Simulation summary

According to DFT-r2SCAN, Sr2SnO4 [P21/c] (+1.6% uniaxial strain along [010]) (remark: doubtful) has a hole eff. mass (directional harmonic avg.) of 3.824 m_e.
According to DFT-HSE06, As4CdGa4Se [Cm, #8] has a theoretical density of 5.348 g/cm^3, an average distance from each atom to its closest neighbor of 2.474 Å, a lattice constant a of 7.015 Å, a cell length b of 4.049 Å, a lattice parameter c of 17.00 Å and a conventional unit cell angle β of 97.92 °.